Simulation summary

Within r²SCAN, barium tetragermanate-type BaSi₄O₉ (space group P321) is found to have a formation energy of -3.08 eV per atom.